| compound | case | theory | remark | free surface segregation energy, bulk NiAl substitutional site → NiAl fracture surface (negative when surface-bound) [eV] |
|---|---|---|---|---|
| P substituted at Al sites of the NiAl(110)/wurtzite AlN(000-1) coincidence interface, N-terminated on the AlN side | A = 0.93 nm² per solute, coincidence lattice of 8:11 surface meshes, azimuthal rotation 12.4°, AlN strained by 3.7% and -2.7% | DFT (r2SCAN) | not checked against measurements; an idealized interface, with no sites tried inside the AlN; the conductor would break within itself first | -1.89 |